Simulation summary

Task: estimate the DFT-PBEsol result for ordered Sn0.75Si0.25 (P-6m2, #187).
Answer: ΔE_f 0.1 eV per atom

Task: estimate the DFT-PBE result for La2PbZrO6 (R32, #155).
Answer: calculated band gap E_g 1.8 eV

Q: What does DFT-PBEsol give for ordered GaP0.5As0.5 (R3m, #160)?
A: The average volume per atom is 21 Å³ per atom.

Task: estimate the DFT-PBE result for InGa2AlO6 (Cm, #8) (+1% biaxial strain in the (100) plane).
Answer: length of lattice vector a 12.61 Å, lattice parameter b 3.171 Å, lattice parameter c 6.021 Å, crystallographic density D_x 5.346 g/cm^3, average distance from each atom to its closest neighbor 1.880 Å and minimum first-shell distance around In 2.133 Å

Task: estimate the PET-MAD-S 1.6+D3(BJ) (machine-learned potential) result for ZnSiN2 (R3m, #160) (+0.8% biaxial strain in the (0001) plane).
Answer: average volume per atom 10 Å³ per atom

Q: What does DFT-PBEsol give for ScGa2Al3N6 (C2/m)?
A: The bulk modulus is 239 GPa.

Task: estimate the PET-MAD-S 1.6 (machine-learned potential) result for NaSbF4 (R-3m, #166).
Answer: G_H 27.92 GPa, Young's modulus (Voigt–Reuss–Hill average) 71.81 GPa, C11 114.7 GPa, C12 50.42 GPa, C13 34.29 GPa and C33 64.52 GPa

Task: estimate the PBE+D3(BJ) result for Ga2SeS (P3m1) (+3% uniaxial strain along [1-100]).
Answer: length of lattice vector a 3.771 Å, lattice parameter c 31.08 Å, crystallographic density D_x 4.428 g/cm^3, average distance from each atom to its closest neighbor 2.422 Å, minimum first-shell distance around Se 2.465 Å and d_max from Se to its first coordination shell 2.483 Å

Task: estimate the DFT-PBEsol result for SrPbTi2O6 (Fm-3m, #225) (-1% biaxial strain in the (001) plane).
Answer: ΔE vs. the undeformed cell 3.091 meV/atom and average in-plane normal stress (+ tensile, − compressive) -3.885 GPa

Task: estimate the SevenNet-l3i5 (machine-learned potential) result for Cd2Zn2SSe3 (Pm, #6).
Answer: average volume per atom 26 Å³ per atom

Task: estimate the PET-OMAD-S (machine-learned potential) result for L12 Ag3Au (Pm-3m) (on the lattice of Ag3In) (remark: without LO-TO splitting).
Answer: ω_max(Γ) 142 cm^-1

Task: estimate the DFT-PBE result for HfTiZr2O8 (I-42m) (-1.5% uniaxial strain along [001]).
Answer: average electron effective mass 2.88 mₑ

Q: What does DFT-HSE06 give for MgSnSiO5 (Amm2, #38) (+0.8% uniaxial strain along [001])?
A: The calculated direct band gap is 4.320 eV.

Q: What does DFT-PBE give for HgMnS2 (Cm, #8) (-0.8% biaxial strain in the (001) plane)?
A: The average volume per atom is 24 Å³ per atom.

Q: What does PBE+U give for Mn3Ta4O12F2 (R-3m, #166)?
A: The ΔE_f is -3.0 eV per atom.

In experiments on CdTe (F-43m), the band gap is 1.5 eV (zinc blende).
Q: What does r2SCANh give for zinc-blende CdTe (F-43m)?
A: The calculated band gap E_g is 1.8 eV.